r2SCAN predicts that Sn$_5$HgSe$_6$ [C2/m] has a calculated VBM–CBM gap of 0.00 eV.
MS2 predicts that MgPt$_6$Sn [P4/mmm] has a calculated VBM–CBM gap of 0.00 eV.
r2SCAN+rVV10 predicts that Au$_5$Sn [R32] (at 10 GPa) has a calculated VBM–CBM gap of 0.00 eV. When Au5Sn (R32) at ambient pressure is measured, the band gap is 0 eV (a metal, no gap).
PBEsol predicts that Mn$_2$CoGe [F$\bar{4}$3m] (-3% isotropic strain within the (001) plane) (remark: doubtful: the cell isn't fully relaxed) has a calculated VBM–CBM gap of 0.00 eV.
PBEsol+SOC predicts that Cu2ZnTiS2Se2 [Fmm2] has a calculated VBM–CBM gap of 0.35 eV.
HSE06 gives NaLa$_2$C$_3$O$_9$F [P$\bar{6}$m2] a calculated VBM–CBM gap of 6.01 eV.
HSE06 predicts that AgSn$_2$ [R$\bar{3}$m] has a calculated VBM–CBM gap of 0.00 eV.
GW (G₀W₀@HSE06) gives ordered InP$_{0.6}$As$_{0.2}$Sb$_{0.2}$ [Cm] a calculated VBM–CBM gap of 0.78 eV.